Computed values

Compound; Method; DFT-RPBE adsorption energy Ead of molecularly adsorbed N2 [eV]
(100) CsCl-type ZnZr surface; RPBE; -3.69